Calculated properties

crystal & symmetry & case & method & remark & result \\
\hline
bare Mo(110) slab & - & C atom (in C2H6FSi; bonded to 3 H and Si) of reacted SiMe3F (split into C2H6FSi (on Mo) and CH3 (on Mo)), coverage 0.89 per nm² & PBEsol ΔSCF on r2SCAN+rVV10 geometries & its lab check passed, but had no case like this; other products may be lower & binding energy of the C 1s photoemission line (zero at the Fermi level, calibrated using one measured line) 284.34 eV \\
wurtzite GaN & #186 & P_N–P_N center, charge +2, Cs symmetry, local vibrational mode: the 4th highest of 4, in a phonon gap & DFT-r2SCAN & - & squared amplitude of the mode's normalized mass-weighted eigenvector on one P atom 2.33 Å from the defect's P 0.46; KE(defect P)/KE(mode) 0.37; fraction of the mode's kinetic energy on a Ga atom 2.26 Å from the defect's P atom 0.04; fraction of the mode's kinetic energy on a Ga atom 2.25 Å from the defect's P atom 0.03; fractional contribution to the mode kinetic energy from a Ga atom in the neighbourhood of the defect 0.02; inclination to the c axis of the motion of the phosphorus atom in the defect 44 deg \\
hydroxylated α-Al2O3(0001) surface with 15.3 bridging OH groups per nm² & - & band of the antisymmetric Si-O stretch of O bonded to two Al and Si (mixed with the rock of CH3 bonded to Si; one mode per cell) at the reacting site after the step O-H* + O-SiMe2(NMe2)* → (O)2SiMe2* + HNMe2 (earlier: SiMe2(NMe2)2 binds at O-H and loses NMe2 as HNMe2), 1.4 nm² cell & rev-vdW-DF2 & not checked against measurements; the product may have lower forms & surface-normal component of the infrared intensity per cell 38 km/mol \\
β-Ga2O3 (C2/m) with 8.33% V occupancy of the Ga sublattice (N_V = 3.2×10²¹ cm⁻³) & - & periodic array of neutral dopants, site beside 6 O, at the undoped r2SCAN lattice, no spin-orbit coupling & DFT-r2SCAN & not checked against measurements & V-projected weight of the conduction-band edge 3.1 %; Ec(minority spin) − Ec(majority spin) 0.030 eV \\
F-decorated α-quartz SiO2(0001) (9.7 per nm²) after adsorption of 5.6 HF per nm² & - & removal of one surface atom as SiF4(g), 1.44 nm² cell & RPBE//r2SCAN+rVV10 & not checked against measurements; a rebuilt layer, which a real surface needn't reach; an upper bound & removal energy at the easiest site found, with any ligands taken from the surface 0.15 eV \\
Al2SbAs & P-4m2 & interstitial Cl, an ordered alloy, with the pure elements as reservoirs & DFT-HSE06 & a lower state may be missing; not checked against measurements & formation energy with the Fermi level at midgap 0.71 eV; stable charge state q at midgap EF -1 e; ΔEf(q = +1) with the Fermi energy at the VBM 0.31 eV; ΔEf(q = -1) with the Fermi energy at the VBM 1.39 eV \\
HfZrO4 & Pc & Co on Hf's site, polar orthorhombic phase, Hf and Zr in alternate (001) planes, charge 0, spin 5/2, about C1 symmetry, nucleus: Zr with 7 O at 2.05 to 2.29 Å, 3.65 Å from the atom with the most spin & DD-PBE0 on HSE06 geometries & a lower, rearranged state exists & integrated spin magnetization in the atom's Voronoi volume 0.008 electrons \\
a single Sn adatom on θ-TaN(0001), with a full layer of NH in the places of the next N & - & unreacted with the surface & r2SCAN+rVV10 & this method missed its lab check; the program warned about an electronic state; the slab's magnetism may be an artefact; an idealized termination & single-atom adsorption strength relative to the gas-phase atom (higher = more strongly bound) 2.84 eV \\
otherwise H-covered 3C-SiC(001)-2×1 & - & band of the bend of SiH bonded to two C and Si (the higher in wavenumber of 2 such; one mode per cell) beside the reacting site before the step C2H2(g) → C2H2* (at the two atoms of one dimer (bare Si and bare Si)), 1.5 nm² cell & rev-vdW-DF2 & not checked against measurements; less sure, as it couples to atoms that were held & surface-normal component of the infrared intensity per cell 0.0 km/mol \\
O vacancy–F complex in the interface region of Al2O3 on the In-terminated (001) surface of InP & - & 0.1 Å into the amorphous Al2O3 from interface 1, the upper cation-terminated (001) face of InP against Al2O3 & DFT-HSE06 & one site in one model; one charge is only metastable; includes a wider rearrangement of the stack; this method missed its lab check & ε(+1/0) − E_VBM, InP 1.69 eV; ε(0/-1) − E_VBM, InP 1.80 eV \\
amorphous Zn2SiO4 & - & reaction Si-O + H2 → Si-H + H-O of one molecule with one Si-O bond, at one 1.6 Å bond picked for a low transition state, with the attacked Si bonded to 4 O, and the leaving O to 1 Si and 1 Zn at an angle of 109° to the bond & transition-state theory on r2SCAN+rVV10 & not checked against measurements; a learned potential made the glass; the search is unsure in glasses with a metal; reducing the cations instead may be far more favourable; the highest of 2 saddles; includes the molecule's move from another atom, where it may react more easily; rough, as the saddle's unstable mode wasn't resolved; a higher saddle may lie on the way; no tunnelling or back reaction & base-10 logarithm of the unimolecular rate constant in s⁻¹ for reaction of the pre-reactive complex at 400 °C 3.6; base-10 logarithm of the unimolecular rate constant in s⁻¹ for reaction of the pre-reactive complex at 900 °C 7.3 \\
5-atom In cluster on bare C54-TiSi2(001) & - & lowest form found, unreacted with the surface & DFT-PBEsol & the same calculation in r2SCAN+rVV10 missed its lab check; the thin slab distorts; the surface is metastable, as it has a lower form & mean adsorption energy per atom relative to free atoms (positive = exothermic) 2.90 eV \\
tetragonal GeO2 & - & As_Ge–Si_Ge center, charge -1, C2v symmetry, local vibrational mode: the only one, in a phonon gap & DFT-r2SCAN & its lab check passed, but had no case like this; may lie within the host's longitudinal optical band & harm. freq. 486 cm⁻¹; harmonic frequency with the defect's ²⁸Si replaced by ³⁰Si 484 cm⁻¹ \\
Ni2Al3 & P-3m1 & Cl trapped at a vacancy of Ni, Cl next to 4 Al, including the vacancy's formation, Cl taken from HCl with release of H2, removed Ni referred to the pure element & PBEsol on rescaled r2SCAN geometries & not checked against measurements & E_sol (no ZPE) 3.35 eV; solution energy including r2SCAN zero-point energy 3.34 eV \\
clean Ge(100)-p(2×2) with buckled dimers & - & N atom (in C6H18HfN3; bonded to 2 C and Hf, and to Ge of the surface) of the adsorbed product of the step Hf(NMe2)3* → Hf(NMe2)2* + NMe2* (earlier: Hf(NMe2)4 dissociates at its bond to NMe2), coverage 0.78 per nm² & r2SCAN on r2SCAN+rVV10 geometries & the product may have lower forms & N Bader charge (ground state) -1.30 e; q_Bader(N) with the core hole (hole charge included) -1.22 e; gain in QTAIM electron population of the adsorbate due to the core hole (exaggerates the charge transfer) 0.42 \\
amorphous In-Ga-Zn oxide (In:Ga:Zn = 1:2:1) & - & Ga atom (bonded to 4 O; 3.04 Å from the defect) at an O vacancy (charge +2; the missing O was bonded to 2 Ga and 1 Zn; nearest metals Zn at 2.1 Å, Ga at 2.3 Å, Ga at 2.9 Å, Ga at 3.0 Å and Zn at 3.7 Å) & HSE06 on r2SCAN geometries & such values missed their lab check; a learned potential made the glass & nuclear quadrupole coupling constant C_Q of ⁷¹Ga 33.0 MHz \\
adsorbate-free Ru(10-10) surface & - & ordered monolayer of the carboxylic acid C9H18O2 (R-COOH → RCOO* + ½ H2, R = octyl), 4.36 molecules per nm², 1 per cell & rev-vdW-DF2 & - & n(gauche) for the tail bonds 0 per cell; number of adsorbate–surface bonds averaged over the molecules 2 per molecule; average O–Ru bond length (molecule–surface) 2.06 Å \\
missing O atom near the interface of Al-doped HfO2/SiO2 on an Si(001) substrate & - & 0.2 Å into the amorphous HfO2 from interface 3, the second interface of SiO2 with HfO2, total charge +1, reaction: H in the O vacancy → the vacancy + H on a nearby anion & DFT-r2SCAN & one path at one site in one model; an end point may not be fully relaxed; not checked against measurements & forward energy barrier 2.15 eV \\
amorphous In-Zn-O with In:Zn = 1:1 & - & O atom (bonded to 2 In and 2 Zn; 3.27 Å from the defect) at an O vacancy holding one H (charge +1; as H on metal; the missing O was bonded to 1 In and 2 Zn; nearest metals Zn at 1.7 Å, Zn at 1.9 Å, In at 2.2 Å, Zn at 3.3 Å and Zn at 3.5 Å) & DFT-r2SCAN & not checked against measurements; a learned potential made the glass; without the cell's charged background, about 0.2 eV higher per unit of positive charge; with the core hole its sign may differ & initial-state ΔBE(O 1s) vs. the O mean in the defect-free film 0.25 eV; ΔEB(O 1s, initial state) with respect to the same site in the defect-free cell 0.12 eV \\
hexagonal HfB2 & #191 & vacancy-mediated chromium diffusion, on Hf's site, paired with a vacancy of Hf & DFT-r2SCAN & not checked against measurements; activation energies built on it missed their lab check & activation energy for migration within the (001) plane 5.61 eV; upper bound on the barrier to 3D long-range migration, Em 8.80 eV; highest transition-state energy among the impurity hops, referenced to the ground-state impurity–vacancy complex 3.38 eV \\
SiH2Cl2 adsorbed on zinc-blende ZnS(110), with one H2S for each top Zn, a third of them split into SH and H & - & coverage 0.82 per nm², intact & r2SCAN+rVV10 & not checked against measurements & ΔE_ads (negative means binding) -0.42 eV \\
reaction EtCpH* → (EtCp)* + H* on Ni/Si-terminated NiSi(111) precovered with 1.9 (EtCp) per nm² & - & 1.54 nm² cell, EtCpH: 1-ethylcyclopentadiene & RPBE//rev-vdW-DF2 & not checked against measurements & ΔE of reaction with adsorbates at infinite separation -0.96 eV \\
formation of IrH(CH2CHCH2)(CH3O)(CO)3 from Ir(CH2CHCH2)(CO)3 and CH3OH by gas-phase oxidative addition & - & - & PBE0-D3(BJ)//ωB97X-D3(BJ) & the same calculation in ωB97M-V missed its lab check on activation energies & activation enthalpy at 298 K relative to the separated reactants on the singlet surface 192.6 kJ mol⁻¹ \\
InGaZnO4 & P2/m & Li on Zn's site next to N on O's site, with its cations ordered, on the O site with 2 Ga + 2 Zn neighbours at a mean 2.03 Å, net spin 2 μB at charge +2 and 1 μB at charge +1, in a metastable form at charge +2 & r2SCAN + one-dimensional multiphonon theory with HSE06 coupling & one charge is never the lowest (negative U); one charge would lose its carrier to a band; from an extrapolated curve; such values missed their lab check badly, and real capture can be far faster & direct MPE hole capture cross section at 300 K (initial charge +1) 8.9e-24 cm² \\